[DFT (PBEsol)] MgSnPbBr6 (space group #149): V/N = 31.1 Å³ per atom
[DFT-LDA] Cu3AgO2 (space group R-3m): V/N = 13.1 Å³ per atom